DFT results

KCo$_2$P$_2$ [I4/mmm] was studied in DFT-PBEsol, where its logarithmic mean energy of the phonons that couple equals 23.2 meV and its product of λ and the phonons' mean square energy equals 163 meV².
Within DFT-PBEsol, Hf$_2$GaC [P6$_3$/mmc] is found to have a logarithmic mean energy of the phonons that couple of 16.4 meV and a product of λ and the phonons' mean square energy of 202 meV².
Within DFT-PBEsol, Pb2La4Cl3 [P-3m1] is found to have a logarithmic mean energy of the phonons that couple of 9.6 meV, a London penetration depth without defects of 136 nm, a coherence length without defects of 1409 nm and a product of λ and the phonons' mean square energy of 58 meV².
Nb$_4$ZnSi [P4/mcc] was studied in DFT-PBEsol, where its logarithmic mean energy of the phonons that couple equals 16.9 meV, its London penetration depth without defects equals 71 nm, its coherence length without defects equals 114 nm, its spread of the superconducting gap over the Fermi surface equals 52 % and its product of λ and the phonons' mean square energy equals 217 meV².
Li10BaMg2 [Fmmm] was studied in DFT-PBEsol, where its logarithmic mean energy of the phonons that couple equals 13.7 meV, its London penetration depth without defects equals 63 nm, its coherence length without defects equals 1478 nm and its product of λ and the phonons' mean square energy equals 170 meV².
PtTe$_5$ [P2/m] was studied in DFT-PBEsol, where its logarithmic mean energy of the phonons that couple equals 10.0 meV, its London penetration depth without defects equals 55 nm, its coherence length without defects equals 4572 nm and its product of λ and the phonons' mean square energy equals 55 meV².
NiPdSi$_2$ [P2$_1$/m] was studied in DFT-PBEsol, where its logarithmic mean energy of the phonons that couple equals 20.0 meV and its product of λ and the phonons' mean square energy equals 192 meV².